Simulation summary

- Sr4IrPt3Si4 [I-42m]: PET-MAD-S 1.6 (machine-learned potential) atomic volume 26.2 Å³ per atom
- Zr2Ge [I4/mmm]: DFT-r2SCAN atomic volume 20.0 Å³ per atom
- SrNi$_{4}$P$_{2}$ [P4$_{2}$/mnm]: PET-OMat-S (machine-learned potential) atomic volume 13.7 Å³ per atom
- V$_{4}$Mo$_{2}$MnFe [Pmm2]: PET-OMat-S (machine-learned potential) atomic volume 13.2 Å³ per atom
- CsKO$_{8}$Br$_{2}$ [R-3m]: DFT-HSE06 atomic volume 19.6 Å³ per atom
- Sr2AlGeP [P21/m]: MACE-MPA-0 (machine-learned potential) atomic volume 29.0 Å³ per atom
- AuBiTe [P2$_{1}$3]: DFT-PBEsol atomic volume 27.1 Å³ per atom
- TaWN$_{2}$ [Pc]: DFT-HSE06 atomic volume 10.3 Å³ per atom